First-principles data

According to rev-vdW-DF2, Tl2SrXeS2 (R-3m) has a formation energy of -0.95 eV per atom.